{"compound": "hexagonal zinc oxide (ZnO)", "space_group": "P6₃mc", "system": "Na on Zn's site at the perfect basal screw dislocation, Burgers vector 1/3⟨11-20⟩, line along ⟨11-20⟩, core structure: shuffle set, in the middle of a six-membered ring, one defect per 12.9 Å of line", "method": "r²SCAN", "remark": "this method missed its lab check in Si", "binding energy to the dislocation (positive = attractive) at a Fermi level 0.01 eV above the VBM [eV]": 0.59, "binding energy to the dislocation (positive = attractive) at a Fermi level 1.19 eV above the VBM [eV]": 0.59}
{"compound": "cubic indium phosphide (InP)", "space_group": "F-43m", "system": "interstitial F at the P core of the 90° Shockley partial, Burgers vector 1/6⟨112⟩, line along ⟨110⟩, glide plane (111), core structure: glide set, with the double-period reconstruction, one defect per 16.7 Å of line", "method": "dielectric-dependent r2SCAN hybrid on r2SCAN geometries", "remark": "the same calculation in r2SCAN missed its lab check in Si; includes the potential of a charged line, which depends on the cell", "defect–dislocation binding energy for q = -1, positive for attraction [eV]": 0.83}